First-principles data

cadmium manganese chloride (CdMnCl6) [R-3m, rhombohedral] / r2SCAN+U+rVV10 / electron effective mass m_n* (density of states): 7.9 m0 / effective DOS N_c (T = 300 K): 5.6e+20 cm^-3 / energy offset of the next same-spin conduction band: 0.01 eV / hole mass: 3.6 m0 / hole density-of-states effective mass: 7.3 m0 / effective density of states for holes at T = 300 K: 4.9e+20 cm^-3
lead titanium oxide (PbTiO4) [I41md, tetragonal] / r2SCAN / electron effective mass m_n* (density of states): 0.56 m0 / effective DOS N_c (T = 300 K): 1.1e+19 cm^-3 / ΔE to next CB: 0.00 eV / hole mass: 1.9 m0 / hole density-of-states effective mass: 1.9 m0 / effective density of states for holes at T = 300 K: 6.7e+19 cm^-3
sodium silver manganese chloride (NaAgMn2Cl6) [R3, rhombohedral] / r2SCAN+U / electron effective mass m_n* (density of states): 0.30 m0 / effective DOS N_c (T = 300 K): 4e+18 cm^-3 / energy offset of the next same-spin conduction band: 0.51 eV / exchange splitting between the conduction band minima of the two spin channels: 0.03 eV / hole mass: 5.9 m0 / hole density-of-states effective mass: 4.4 m0
C12H13Cl3N4O [P-1] / r2SCAN+rVV10 / electron effective mass m_n* (density of states): 5.8 m0 / effective DOS N_c (T = 300 K): 3.5e+20 cm^-3 / ΔE to next CB: 0.11 eV / hole mass: 5.8 m0 / hole density-of-states effective mass: 8.7 m0 / effective density of states for holes at T = 300 K: 6.5e+20 cm^-3
K2PbBeBr6 [R3] / r2SCAN+rVV10 / electron effective mass m_n* (density of states): 1.7 m0 / effective DOS N_c (T = 300 K): 5.6e+19 cm^-3 / ΔE to next CB: 0.44 eV / hole mass: 5.8 m0 / hole density-of-states effective mass: 11 m0 / effective density of states for holes at T = 300 K: 9.4e+20 cm^-3
radium scandium tungsten oxide (Ra2ScWO6) [R-3m, rhombohedral] / r2SCAN+U / electron effective mass m_n* (density of states): 1.6 m0 / effective DOS N_c (T = 300 K): 4.9e+19 cm^-3 / energy offset of the next same-spin conduction band: 0.00 eV / hole mass: 2.9 m0 / hole density-of-states effective mass: 5.7 m0 / effective density of states for holes at T = 300 K: 3.4e+20 cm^-3
C12H17MnN3 [P-1, triclinic] / r2SCAN+rVV10 / electron effective mass m_n* (density of states): 16 m0 / effective DOS N_c (T = 300 K): 1.5e+21 cm^-3 / energy offset of the next same-spin conduction band: 0.19 eV / hole density-of-states effective mass: 19 m0 / effective density of states for holes at T = 300 K: 2e+21 cm^-3 / separation of the two highest valence bands in the VBM spin channel: 0.22 eV
sodium silver fluoride (NaAg5F8) [C2, monoclinic] / r2SCAN / electron effective mass m_n* (density of states): 9.6 m0 / effective DOS N_c (T = 300 K): 7.5e+20 cm^-3 / energy offset of the next same-spin conduction band: 2.11 eV / hole mass: 5.1 m0 / hole density-of-states effective mass: 5.9 m0 / effective density of states for holes at T = 300 K: 3.6e+20 cm^-3
barium magnesium gallium phosphide (Ba2MgGa2P4) [C2/m, monoclinic] / r2SCAN / electron effective mass m_n* (density of states): 0.90 m0 / effective DOS N_c (T = 300 K): 2.2e+19 cm^-3 / ΔE to next CB: 0.38 eV / hole mass: 0.70 m0 / hole density-of-states effective mass: 2.6 m0 / effective density of states for holes at T = 300 K: 1.1e+20 cm^-3
lithium tetrahydroberyllate (Li2BeH4) [I-42m, tetragonal] / r2SCAN / electron effective mass m_n* (density of states): 0.84 m0 / effective DOS N_c (T = 300 K): 1.9e+19 cm^-3 / ΔE to next CB: 0.72 eV / hole mass: 1.1 m0 / hole density-of-states effective mass: 1.1 m0 / effective density of states for holes at T = 300 K: 3e+19 cm^-3
lithium zinc vanadate (LiZnVO4) [Imma, orthorhombic] / r2SCAN / electron effective mass m_n* (density of states): 11 m0 / effective DOS N_c (T = 300 K): 8.7e+20 cm^-3 / ΔE to next CB: 0.00 eV / hole mass: 1.6 m0 / hole density-of-states effective mass: 1.5 m0 / effective density of states for holes at T = 300 K: 4.8e+19 cm^-3
C8N2F4 [P212121, orthorhombic] / r2SCAN+rVV10 / electron effective mass m_n* (density of states): 8.2 m0 / effective DOS N_c (T = 300 K): 5.9e+20 cm^-3 / ΔE to next CB: 0.00 eV / hole mass: 5.1 m0 / hole density-of-states effective mass: 8.9 m0 / effective density of states for holes at T = 300 K: 6.6e+20 cm^-3
sodium indium plutonium iodide (NaIn2PuI6) [R3, rhombohedral] / r2SCAN+rVV10 / electron effective mass m_n* (density of states): 8.8 m0 / effective DOS N_c (T = 300 K): 6.5e+20 cm^-3 / energy offset of the next same-spin conduction band: 0.00 eV / exchange splitting between the conduction band minima of the two spin channels: 1.69 eV / hole mass: 16 m0 / hole density-of-states effective mass: 4.0 m0
NbRb2I4Br2 [C2/m, monoclinic] / r2SCAN+rVV10 / electron effective mass m_n* (density of states): 2.5 m0 / effective DOS N_c (T = 300 K): 9.9e+19 cm^-3 / energy offset of the next same-spin conduction band: 0.07 eV / hole mass: 9.9 m0 / hole density-of-states effective mass: 11 m0 / effective density of states for holes at T = 300 K: 8.7e+20 cm^-3
strontium scandium molybdenum oxide (Sr2ScMoO6) [P21/c, monoclinic] / r2SCAN+U / electron effective mass m_n* (density of states): 1.2 m0 / effective DOS N_c (T = 300 K): 3.3e+19 cm^-3 / energy offset of the next same-spin conduction band: 0.00 eV / exchange splitting between the conduction band minima of the two spin channels: 0.53 eV / hole mass: 3.5 m0 / hole density-of-states effective mass: 4.5 m0
VOF3 [P21/c] / r2SCAN+rVV10 / electron effective mass m_n* (density of states): 16 m0 / effective DOS N_c (T = 300 K): 1.6e+21 cm^-3 / ΔE to next CB: 0.00 eV / hole mass: 12 m0 / hole density-of-states effective mass: 13 m0 / effective density of states for holes at T = 300 K: 1.1e+21 cm^-3
rubidium silver uranium sulfide (Rb2AgU3S8) [Cm, monoclinic] / r2SCAN+rVV10 / electron effective mass m_n* (density of states): 1.9 m0 / effective DOS N_c (T = 300 K): 6.4e+19 cm^-3 / energy offset of the next same-spin conduction band: 0.03 eV / exchange splitting between the conduction band minima of the two spin channels: 1.11 eV / hole mass: 2.6 m0 / hole density-of-states effective mass: 2.9 m0
ScCsGeS4 [P21/m, monoclinic] / r2SCAN+rVV10 / electron effective mass m_n* (density of states): 1.8 m0 / effective DOS N_c (T = 300 K): 5.9e+19 cm^-3 / ΔE to next CB: 0.30 eV / hole mass: 1.3 m0 / hole density-of-states effective mass: 5.9 m0 / effective density of states for holes at T = 300 K: 3.6e+20 cm^-3
barium copper tantalum oxide (Ba3CuTa2O9) [C2/m, monoclinic] / r2SCAN / electron effective mass m_n* (density of states): 6.8 m0 / effective DOS N_c (T = 300 K): 4.5e+20 cm^-3 / energy offset of the next same-spin conduction band: 2.02 eV / hole mass: 1.5 m0 / hole density-of-states effective mass: 4.8 m0 / effective density of states for holes at T = 300 K: 2.6e+20 cm^-3
Ra2NBr [R-3m, rhombohedral] / r2SCAN+rVV10 / electron effective mass m_n* (density of states): 0.24 m0 / effective DOS N_c (T = 300 K): 3e+18 cm^-3 / ΔE to next CB: 1.68 eV / hole mass: 1.5 m0 / hole density-of-states effective mass: 4.0 m0 / effective density of states for holes at T = 300 K: 2e+20 cm^-3
IrGeP [Pmn21, orthorhombic] / r2SCAN / electron effective mass m_n* (density of states): 1.7 m0 / effective DOS N_c (T = 300 K): 5.8e+19 cm^-3 / ΔE to next CB: 0.50 eV / hole mass: 0.21 m0 / hole density-of-states effective mass: 0.41 m0 / effective density of states for holes at T = 300 K: 6.5e+18 cm^-3
RaSr2P2O8 [R-3m, rhombohedral] / r2SCAN / electron effective mass m_n* (density of states): 0.47 m0 / effective DOS N_c (T = 300 K): 8e+18 cm^-3 / ΔE to next CB: 0.35 eV / hole mass: 4.5 m0 / hole density-of-states effective mass: 12 m0 / effective density of states for holes at T = 300 K: 1.1e+21 cm^-3
zinc aluminum vanadium oxide (ZnAlVO4) [Imma, orthorhombic] / r2SCAN+U / electron effective mass m_n* (density of states): 5.4 m0 / effective DOS N_c (T = 300 K): 3.1e+20 cm^-3 / energy offset of the next same-spin conduction band: 0.71 eV / hole mass: 10 m0 / hole density-of-states effective mass: 12 m0 / effective density of states for holes at T = 300 K: 9.8e+20 cm^-3
manganese protactinium niobium oxide (Mn2PaNbO8) [P1, triclinic] / r2SCAN+U / electron effective mass m_n* (density of states): 1.9 m0 / effective DOS N_c (T = 300 K): 6.4e+19 cm^-3 / energy offset of the next same-spin conduction band: 0.94 eV / exchange splitting between the conduction band minima of the two spin channels: 0.26 eV / hole mass: 3.3 m0 / hole density-of-states effective mass: 4.5 m0